AlSb [F-43m], (110) surface, 13.2 Å film by PET-OMat-S (machine-learned potential) → surface energy 0.5 J/m2
(010)-oriented NbWGe2Si2 surface [Cm, monoclinic], d_slab = 9.8 Å by DFT-PBE (remark: doubtful: it includes the strain energy of another functional's geometry) → surface energy 2.2 J/m2
(100)-oriented silica surface [I4_1/amd, tetragonal], d_slab = 5.3 Å by DFT (r2SCAN) → surface energy 1.4 J/m2; vs experiment: SiO2 (amorphous): mean surface energy 0.259 J/m² (296 K, heat of solution)
(10-10)-oriented Ti3CN2 surface [P-3m1, trigonal], d_slab = 5.2 Å by PET-OMAD-S (machine-learned potential) → surface energy 3.5 J/m2
(10-11)-oriented GST124 surface [R-3m, rhombohedral], d_slab = 7.3 Å by PET-MAD-S 1.6 (machine-learned potential) → surface energy 0.2 J/m2
hawleyite (cadmium sulfide), (110)-oriented surface, d_slab = 10.5 Å by MACE-MPA-0 (machine-learned potential) → surface energy 0.3 J/m2
(001)-oriented hafnium oxysulfide surface [P2_13, cubic], d_slab = 8.4 Å by MACE-MPA-0+D3(BJ) (machine-learned potential) → surface energy 1.8 J/m2
monoclinic CoGe [C2/m], (110) surface, 10.7 Å film by DFT (r2SCAN) (remark: doubtful: it includes the strain energy of another functional's geometry) → surface energy 1.7 J/m2
Hf3Si2 [P4/mbm], (100) surface, 3.5 Å film by DFT (r2SCAN) → surface energy 2.6 J/m2
(11-20)-oriented Hf2ZrCN surface [R3m, rhombohedral], d_slab = 6.5 Å by DFT (r2SCAN) → surface energy 2.7 J/m2
Ag2PdO2 [Immm], (010) surface, 9.1 Å film by MACE-MPA-0 (machine-learned potential) → surface energy 0.7 J/m2
(110)-oriented rocksalt cadmium oxide surface, d_slab = 20.3 Å by DFT-PBEsol (remark: doubtful: it includes the strain energy of another functional's geometry) → surface energy 1.3 J/m2; vs experiment: CdO (Fm-3m): mean surface energy 0.5 J/m² (rough surface enthalpy from heat of dissolution of powder, heat of solution calorimetry)
(001)-oriented Pt2Mo-type VNi2 surface [Immm, orthorhombic], d_slab = 3.8 Å by WC (remark: doubtful: it includes the strain energy of another functional's geometry) → surface energy 3.1 J/m2
(11-20)-oriented MgZnO2 surface [R-3m, rhombohedral], d_slab = 8.9 Å by rigid-ion Morse (force field) → surface energy 2.0 J/m2
rutile TiO2 [P42/mnm], (100) surface, 11.5 Å film by DFT-PBEsol → surface energy 0.9 J/m2; vs experiment: TiO2 (rutile, P42/mnm): mean surface energy 2.2 J/m² (calorimetry)
(110)-oriented BeCo2Si surface [Fm-3m, cubic], d_slab = 7.5 Å by DFT-PBEsol → surface energy 2.7 J/m2
(11-20)-oriented Mg2CdZnO4 surface [P3m1, trigonal], d_slab = 8.3 Å by DFT (r2SCAN) → surface energy 1.1 J/m2
(100)-oriented ferroelectric sodium nitrite surface, d_slab = 8.9 Å by LAK (remark: doubtful: it includes the strain energy of another functional's geometry) → surface energy 0.3 J/m2
(001)-oriented sodium tetrathiostannate surface [P-42_1c, tetragonal], d_slab = 14.0 Å by DFT-PBE → surface energy 0.4 J/m2
Ni2In3 [P-3m1], (10-10) surface, 11.3 Å film by DFT (r2SCAN) (remark: doubtful: it includes the strain energy of another functional's geometry) → surface energy 1.4 J/m2
(001)-oriented rocksalt hafnium nitride surface [Fm-3m, cubic], d_slab = 6.8 Å by DFT-PBE (remark: doubtful: it includes the strain energy of another functional's geometry) → surface energy 1.4 J/m2
(11-20)-oriented Si3CGe2 surface [P3m1, trigonal], d_slab = 7.3 Å by DFT-PBEsol → surface energy 0.7 J/m2
(110)-oriented cubic zirconium carbide surface, d_slab = 9.9 Å by PET-MAD-S 1.6 (machine-learned potential) → surface energy 3.5 J/m2; vs experiment: ZrC (Fm-3m): mean surface energy 0.9 J/m²
(11-20)-oriented hexagonal molybdenum phosphide surface, d_slab = 4.8 Å by DFT (LDA) (remark: doubtful: it includes the strain energy of another functional's geometry) → surface energy 2.6 J/m2
(001)-oriented CoCu surface [Pmmn, orthorhombic], d_slab = 5.0 Å by MEAM (force field) → surface energy 1.4 J/m2
(100)-oriented InAl2As3 surface [I-4m2, tetragonal], d_slab = 6.1 Å by DFT (LDA) → surface energy 0.9 J/m2
rutile VO2 [P42/mnm], (100) surface, 4.5 Å film by DFT-PBEsol → surface energy 0.8 J/m2
(010)-oriented PdCuSn2 surface [Pnnm, orthorhombic], d_slab = 7.0 Å by RPBE (remark: doubtful: it includes the strain energy of another functional's geometry) → surface energy 0.8 J/m2
(110)-oriented chalcopyrite copper indium sulfide surface [I-42d, tetragonal], d_slab = 5.9 Å by MACE-MPA-0 (machine-learned potential) → surface energy 0.4 J/m2
(111)-oriented copper surface [Fm-3m, cubic], d_slab = 12.4 Å by DFT-PBE (remark: doubtful: it includes the strain energy of another functional's geometry) → surface energy 1.2 J/m2; vs experiment: Cu (Fm-3m): mean surface energy 1.725 J/m² (crystal-vapour)
(110)-oriented chromium disilicide surface [I4/mmm, tetragonal], d_slab = 6.5 Å by SevenNet-0 (machine-learned potential) → surface energy 1.8 J/m2
(010)-oriented FeB-type lanthanum monosilicide surface, d_slab = 6.0 Å by DFT (r2SCAN) (remark: doubtful: it includes the strain energy of another functional's geometry) → surface energy 0.9 J/m2